DFT results

* HfO2 (polar orthorhombic, No. 29) doped with Ba and Nb on 3.12% and 6.25% of the cation sites respectively, stress-free, one quasi-random Hf29Nb2BaO64 cell: r2SCAN+rVV10 theoretical density 10.109 g/cm3, effective polar phonon frequency 296 cm-1
* monoclinic P21/c HfO2 with 3.12% cation-site Cd doping and 1.56% of O sites vacant for charge compensation, stress-free, one quasi-random Hf31CdO63 cell: r2SCAN+rVV10 theoretical density 10.039 g/cm3, effective polar phonon frequency 344 cm-1
* solid Pr(C5HMe4)3 (C5HMe4 has SMILES Cc1c(C)c(C)[cH-]c1C), molecular crystal, space group R-3, 2 formula units per primitive cell: rev-vdW-DF2 density ρ 1.456 g/cm3, lattice constant a 15.584 Å, lattice constant c 16.419 Å, frequency of the lowest optical mode at the Γ point 32 cm-1
* polar orthorhombic (Pca21) Hf0.5Zr0.5O2 with Ni on 6.25% of the cation sites and compensating vacancies on 3.12% of the O sites, stress-free, one quasi-random Hf15Zr15Ni2O62 cell: r2SCAN+rVV10 theoretical density 8.007 g/cm3, effective polar phonon frequency 302 cm-1
* CaSi [Cmcm], randomly placed Si vacancies, 6.2 per 100 lattice sites, or 12% of the Si sites: DFT-PBEsol calculated density 2.32 g/cm3, (V − V_perfect)/V_perfect at equal number of lattice sites (uncertainty ≥ 0.5 pp) 0.4 %
* solid Ti(C11H19O4)2(NMe2)2 (C11H19O4 has SMILES CC(C)(C)OC(=O)C=C([O-])OC(C)(C)C), molecular crystal, space group P-1, 4 formula units per primitive cell: rev-vdW-DF2 density ρ 1.165 g/cm3
* polar orthorhombic (Pca21) ZrO2 with Ba on 3.12% of the cation sites and compensating vacancies on 1.56% of the O sites, (111) film at -1% biaxial strain, one quasi-random Zr31BaO63 cell: r2SCAN+rVV10 theoretical density 6.102 g/cm3, effective polar phonon frequency 307 cm-1
* solid Mg2(iPr-amd)4, molecular crystal, space group C2/c, 2 formula units per primitive cell: rev-vdW-DF2 density ρ 1.088 g/cm3, cell edge length parallel to the unique axis 9.654 angstrom
* Rh (rhodium) [No. 225], randomly distributed substitutional P on Rh sites, 12.0 per 100 lattice sites: DFT-PBEsol (remark: many defects may have changed form on relaxing) calculated density 11.7 g/cm3, (V − V_perfect)/V_perfect at equal number of lattice sites (uncertainty ≥ 0.5 pp) -0.1 %
* Hf0.5Zr0.5O2 (polar orthorhombic, No. 29) doped with Y and Ta on 6.25% and 6.25% of the cation sites respectively, (001) film at 0% biaxial strain, one quasi-random Hf14Zr14Y2Ta2O64 cell: r2SCAN+rVV10 theoretical density 8.231 g/cm3, effective polar phonon frequency 304 cm-1
* wurtzite GaN co-doped with Ca (8.33% of cation sites) and Ta (4.17% of cation sites), stress-free, one quasi-random Ga42Ca4Ta2N48 cell: r2SCAN+rVV10 theoretical density 6.010 g/cm3, effective polar-mode frequency perpendicular to the c-axis 529 cm-1, c-axis effective polar phonon wavenumber 503 cm-1
* polar orthorhombic ZrO2 with Ti substituting for 6.25% of the cations, (001) film at 0% biaxial strain, one quasi-random Zr30Ti2O64 cell: r2SCAN+rVV10 theoretical density 5.952 g/cm3, effective polar phonon frequency 293 cm-1
* Pca21-phase ZrO2 doped with 12.5% Al and 6.25% Si (cation-site basis) and containing 3.12% compensating O vacancies (O-site basis), stress-free, one quasi-random Zr26Al4Si2O62 cell: r2SCAN+rVV10 (remark: the polar phase is strongly distorted) theoretical density 5.531 g/cm3
* wurtzite ZnO co-doped with Li (4.17% of cation sites) and In (4.17% of cation sites), stress-free, one quasi-random Zn44Li2In2O48 cell: r2SCAN+rVV10 theoretical density 5.707 g/cm3, effective polar-mode frequency perpendicular to the c-axis 399 cm-1, c-axis effective polar phonon wavenumber 373 cm-1
* Pca21-phase ZrO2 doped with 12.5% La and 6.25% Ti (cation-site basis) and containing 3.12% compensating O vacancies (O-site basis), stress-free, one quasi-random Zr26La4Ti2O62 cell: r2SCAN+rVV10 (remark: the polar phase is strongly distorted) theoretical density 5.969 g/cm3, effective polar phonon frequency 233 cm-1
* tetragonal (P42/nmc) Hf0.5Zr0.5O2 with Co on 9.38% of the cation sites and compensating vacancies on 4.69% of the O sites, stress-free, one quasi-random Zr15Hf14Co3O61 cell: r2SCAN+rVV10 (remark: the tetragonal cell is distorted, and is tetragonal only on average) theoretical density 7.896 g/cm3, effective polar phonon frequency 248 cm-1